{"compound": "Ru(0001)-(2×2)-O (hcp hollow, 1/4 ML)", "system": "band of the rock of CH3 bonded to C (mixed with the wag of CH2 bonded to C and Zn; the 2nd highest in wavenumber of 4 such; 2 modes per cell) at the reacting site after the step ZnEt2 → ZnEt* + Et*, slab model with a cell area of 1.0 nm²", "method": "r2SCAN+rVV10", "remark": "such values missed their lab check in r2SCAN+rVV10; the product may have lower forms", "harmonic wavenumber of the band's lowest mode [cm-1]": 1158, "harmonic wavenumber of the band's highest mode [cm-1]": 1167}